We ran r2SCAN molecular dynamics on the recoil ejection of Hf from the surface of bare amorphous HfO<sub>2</sub> plus 2.5 HCl/nm² (kick along the outward normal to the Hf atom, which has 5 Hf-O and 2 Hf-Cl bonds to the surface and lies 1.56 Å below the highest atom, 1.19 nm² cell at 0 K) (remark: not checked against measurements; a learned potential made the glass) and found that its outward translational energy of desorbed HfClO(OH) (estimated, 19.93 eV recoil) is 2.47 eV and its outward translational energy of desorbed HfClO(OH) (estimated, 33.21 eV recoil) is 15.32 eV.